DFT results

C6H10Br4FeN2 in P21/m / r2SCAN+rVV10 / energy above hull (E_hull): 163 meV/atom / crystal binding energy relative to isolated atoms: 4.18 eV atom⁻¹ / mass density: 2.66 g cm⁻³
Li2Tl2US4 in #12 / r2SCAN shifted to the HSE06 gap / n∞: 2.40 / ε∞: 5.78 / index of refraction n for 589 nm light: 2.56 / static electronic birefringence: 0.135 / optical anisotropy Δn (589 nm): 0.219 / direct absorption onset at α = 1 μm⁻¹: 2.67 eV
Ca8Ir2Pt in Cm / r²SCAN / density of states at the Fermi level: 0.61 per eV per atom
Lu3As2Se in #164 / r²SCAN / bandwidth of hyperbolic dispersion: 0.00 eV / ⟨ε2^inter⟩ (800–2500 nm): 4.3
Ta3Nb2Fe2 in #139 / r²SCAN / maximum ρλ over the transport axes: 24.9 ×10⁻¹⁶ Ω m²
LaBiSe3 in #62 / r2SCAN+rVV10 / computed Eg (direct): 1.46 eV / computed Eg (with SOC): 1.05 eV
CrGe2F6 in #15 / r2SCAN+U+rVV10 / largest sphere-integrated spin magnetisation: 3.09 μB
MgZnTi2O6 in #15 / r²SCAN / r²SCAN bandgap excluding SOC: 3.78 eV
RbCuCl3 in C2/c / r2SCAN+rVV10 / electron density-of-states effective mass: 11 m₀ / CB effective density of states at 300 K: 9.4e+20 per cm³ / spacing of the two lowest conduction bands in the spin channel of the CBM: 0.00 eV / effective hole mass: 17 m₀ / mh* (DOS): 10 m₀ / Nv at 300 K: 8.4e+20 per cm³
NiPd3Se4 in P42/m / r²SCAN / fraction of incident sunlight absorbed by an opaque specimen: 52 % / luminous transmittance T_lum for a 10 nm thin film: 26 % / bandwidth of hyperbolic dispersion: 0.00 eV / ⟨ε2^inter⟩ (800–2500 nm): 16
MnTi2S4 in #160 / r²SCAN / E_form: -1.45 eV atom⁻¹
Ti6NbIn3 in #11 / r²SCAN / average volume of titanium atoms by Bader partitioning: 14.0 Å3 / average volume of niobium atoms by Bader partitioning: 23.3 Å3 / average volume of indium atoms by Bader partitioning: 25.9 Å3
In3Te in #44 / r2SCAN+rVV10 / maximum ρλ over the transport axes: 25.3 ×10⁻¹⁶ Ω m²
SnBi3 in #59 / r2SCAN+rVV10 / free-carrier plasma energy without interband screening: 6.33 eV / lowest principal unscreened plasma frequency: 3.94 eV / lowest bulk plasmon energy: 5.05 eV / localized surface plasmon resonance quality factor −ε1/ε2 at 633 nm: 0.83 / fraction of incident sunlight absorbed by an opaque specimen: 21 % / luminous transmittance T_lum for a 10 nm thin film: 13 %
Ir3Zn in #139 / r²SCAN / Drude plasma frequency: 5.08 eV / Fermi velocity vF (rms): 5.30 ×10⁵ m/s / ρ0λ product: 10.8 ×10⁻¹⁶ Ω m² / smallest intraband plasma frequency: 3.98 eV / ωp,max: 5.55 eV / resistivity–mean free path product along the best axis: 9.59 ×10⁻¹⁶ Ω m²
NaH2ICl8 in #12 / HSE / computed band gap Eg: 3.12 eV